DFT results

We ran r2SCAN+rVV10 on As₅Ca₈I (I4̄) and found that its average net Bader charge per Ca atom is 1.40 e, its average net Bader charge per As atom is -2.05 e and its average net Bader charge per I atom is -0.92 e.
We ran r2SCAN on Au₃Ba₆Zn (P2₁/m) and found that its average net Bader charge per Ba atom is 0.96 e, its average net Bader charge per Au atom is -1.50 e and its average net Bader charge per Zn atom is -1.29 e.